Simulation summary

* bare tungsten(110), MoCl5 adsorbed on a full inhibitor layer of octylphosphonic acid (bound by OctPO3H2 → PC8H18O3* + ½ H2; 5.4 per nm²), 1.48 nm² cell: r2SCAN+rVV10 (remark: the adsorbed precursor is ionized, so this holds only at about one per cell) closest Cl···H contact, Cl of the molecule to H of an inhibitor 2.68 Å, Δz of the precursor's Mo from the undisturbed layer's top heavy atom, positive above it 1.4 Å, net Bader charge of the adsorbed molecule -0.56 e
* bare ruthenium(10$\bar{1}$0), HfCl4 adsorbed on a full inhibitor layer of aniline (bound by aniline → C6H6N* + ½ H2; 3.3 per nm²), less one molecule per cell,, 0.92 nm² cell: r2SCAN+rVV10 (remark: r2SCAN+rVV10's magnetism here may be an artefact) closest Cl···H contact, Cl of the molecule to H of an inhibitor 2.49 Å, minimum interatomic distance between Cl of the adsorbed molecule and Ru of the substrate surface 2.52 Å, closest Hf···N contact, Hf of the molecule to N of an inhibitor 2.21 Å, Δz of the precursor's Hf from the undisturbed layer's top heavy atom, positive above it 1.6 Å, net Bader charge of the adsorbed molecule -0.09 e
* clean NiAl(110), HfCl4 adsorbed on a full inhibitor layer of butanethiol (bound by BuSH → C4H9S* + ½ H2; 6.5 per nm²), less one molecule per cell,, 0.92 nm² cell: r2SCAN+rVV10 (remark: the reference layer relaxed to a lower form) closest Cl···H contact, Cl of the molecule to H of an inhibitor 2.79 Å, Δz of the precursor's Hf from the undisturbed layer's top heavy atom, positive above it 2.3 Å, net Bader charge of the adsorbed molecule -0.03 e